Formula; Space group; System; Functional; Remark; Result
reaction Co(iPr-dad)2(g) + 3/2 Si2Cl6(g) → CoSi(s) + 2 SiCl2(g) + 2 CH3CN(g) + 3/2 C2H4(g) + 9/2 C2H2(g) + 5 HCl(g) + 2 NH3(g); -; iPr-dad: 1,4-diisopropyl-1,4-diazabutadiene; r2SCAN+rVV10//rev-vdW-DF2; this method missed its lab check, putting depositions too far uphill; "reaction energy without zero-point or thermal corrections 22.18 eV; reaction free energy at 200 °C with each gas at 1 bar 9.69 eV; reaction free energy at 300 °C with each gas at 1 bar 7.39 eV; reaction free energy at 400 °C with each gas at 1 bar 5.11 eV"
monoclinic HfO2; P21/c; B on Hf's site, charge 0, spin 1/2, about C1 symmetry, nucleus: Hf with 7 O at 2.03 to 2.23 Å, 2.23 Å from the atom with the most spin; r2SCAN on HSE06 geometries; the isotropic part lacks core polarization; "A_iso(¹⁷⁷Hf) -11.1 MHz; b(¹⁷⁷Hf) in A∥ = a + 2b -0.68 MHz"
a 4-atom Ir cluster on bare wurtzite ZnO(10-10); -; lowest form found, unreacted with the surface; HSE06+D3(BJ)//r2SCAN+rVV10; "the same calculation in r2SCAN+rVV10 missed its lab check; rests on an intact structure that is metastable against reacting with the surface; the flat form isn't level"; "energy gain per atom on clustering of isolated adatoms (positive if clustering is favorable) 1.85 eV; per-atom atomization energy of the supported cluster, to free atoms and the bare surface 4.35 eV; fragmentation energy, N → 2 + 2 atoms, both fragments adsorbed 2.76 eV"
bare TiN(100); -; "reaction Ru(EtCp)2 → C14H17Ru* + H* (by C-H scission, on the surface's metal atoms; Ru(EtCp)2 = bis(ethylcyclopentadienyl)ruthenium), 1.16 nm² cell"; r2SCAN+rVV10; not checked against measurements; ΔE_rxn (separated reactants → adsorbed products, surface annealed) -0.68 eV
amorphous Ga-Zn oxide (Ga:Zn = 5:1); -; "O atom (bonded to 3 Ga; 2.94 Å from the defect) at interstitial H (charge -1; as a hydroxyl; nearest metals Ga at 2.4 Å, Ga at 2.4 Å, Zn at 2.9 Å, Ga at 2.9 Å and Ga at 3.3 Å)"; r2SCAN meta-GGA; "not checked against measurements; a learned potential made the glass; metals trap two of the electrons, and in HSE06 such forms are almost never as stable as charge +1; without the cell's charged background, about 0.2 eV higher per unit of positive charge; with the core hole its sign may differ"; "initial-state contribution to the O 1s binding energy shift from the average over O atoms in the defect-free film 0.42 eV; initial-state O 1s core-level binding energy shift relative to the same atom in the defect-free structure 0.16 eV"
In-Ga-Zn oxide (amorphous, 2:1:1 metal atomic ratio); -; "In atom (bonded to 5 O; 2.75 Å from the defect) at interstitial H (charge +1; as a hydroxyl; nearest metals Zn at 2.4 Å, Ga at 2.5 Å, In at 2.6 Å, In at 2.7 Å and In at 2.7 Å)"; LAK on r2SCAN geometries; "such values missed their lab check, which had only other elements; a learned potential made the glass"; ¹¹⁵In quadrupole coupling C_Q (eQV_zz/h) -228 MHz
Si dangling bond (backed by three Si) with added OH near the interface of HfO2 on Si(001); -; d = 0.6 Å into Si, interface 1: upper Si(001)/HfO₂; HSE06 hybrid DFT; "one site in one model; the site was built around H, so may be tight; a lower structure may be missing; not checked against measurements"; "OH-radical binding energy (bound if >0), q = 0 before and after binding 4.27 eV; binding energy (positive if bound) relative to a free OH radical (Fermi level at mid-gap of Si) 4.27 eV; binding energy (positive if bound) relative to a free OH radical (Fermi level at the CBM of Si) 4.00 eV"
Ni substituting for Si at the metastable form of the coincidence interface of Si-terminated NiSi2(111) with N-terminated TiN(111); -; substituting on the most open Si site, one antisite atom per 0.88 nm², matched at 7:12 surface cells, rotated by 10.9°, TiN strained by -2.8% and -2.8%; r2SCAN meta-GGA; "not checked against measurements; an idealized interface, with no sites tried inside the TiN; the clean interface may be only metastable"; impurity segregation energy with respect to a substitutional lattice site in bulk NiSi₂ (negative if bound) 1.55 eV
an adlayer of NH2 on Co/Si-terminated CoSi2(110); -; 1.21 nm² cell; rev-vdW-DF2; "not checked against measurements; the surface itself rearranges; at best metastable in rev-vdW-DF2; a forced packing, past saturation"; adsorbate formation energy averaged over the layer, 14.8 nm⁻², with chemical potentials set by NH₃(g) and H₂(g) 0.01 eV
AlH₂(N(CH₃)₃)* → AlH(N(CH₃)₃)* + H* on Al-terminated Al₃Ta(110); -; -; rev-vdW-DF2; the saddle is mainly another motion than the bond's breaking; "Al-H bond length in the transition state (breaking bond) 2.81 angstrom; magnitude of the TS imaginary frequency with the slab atoms held fixed 167 1/cm; net adsorbate charge at the transition state from Bader analysis -0.73 e; ZPE correction to Ea,fwd -0.05 eV"
bare Ru(0001) versus amorphous HfO2 with 6.7 OH per nm²; -; "initial uptake of tricarbonyl(trimethylenemethane)ruthenium after the inhibitor acetylacetone (enol) (100 Pa; a layer with a one-molecule gap in each cell wherever it stays), precursor at 10 Pa"; transition-state theory on r2SCAN+rVV10 (no better than guessing on published processes); "this method missed its lab check on sticking probabilities; first steps on ideal surfaces, not a film's selectivity; one patch of a glass that a learned potential made; the limits are for a further step that takes 1 s or no time; this approach missed its lab check on selectivity; uptake on HfO2 may be too high; uptake on Ru(0001) is rough"; "lower limit of log_10[R_uptake(Ru(0001))/R_uptake(HfO₂)] at 150 °C 21.5; lower limit of log_10[R_uptake(Ru(0001))/R_uptake(HfO₂)] at 250 °C 18.5; lower limit of log_10[R_uptake(Ru(0001))/R_uptake(HfO₂)] at 350 °C 16.3; upper bound on log10 of the uptake-rate ratio, Ru(0001) to HfO₂, at 150 °C 25.0; upper bound on log10 of the uptake-rate ratio, Ru(0001) to HfO₂, at 250 °C 21.0; upper bound on log10 of the uptake-rate ratio, Ru(0001) to HfO₂, at 350 °C 18.3"
w-GaN:La with La at 4.17% of cation sites; -; σ = 0, monodomain, single SQS configuration, Ga₄₆La₂N₄₈; r2SCAN+rVV10; this method missed its lab check; "d33 3.2 pm/V; d31 -1.7 pm/V; d15 -4.3 pm/V; d33,f (clamped film, along c) 2.30 pm/V"